Simulation summary

Hf$_{7}$MoP$_{16}$O$_{56}$ (space group P1)
functional: r²SCAN
bulk modulus B: 29 GPa

K2Na2NbW3O12 (space group Pmm2)
functional: r²SCAN
bulk modulus B: 218 GPa

Sc3HfSi8 (space group Pmm2)
functional: LDA
bulk modulus B: 115 GPa

Ga$_{2}$Th (space group I4$_{1}$/amd)
functional: r²SCAN
bulk modulus B: 103 GPa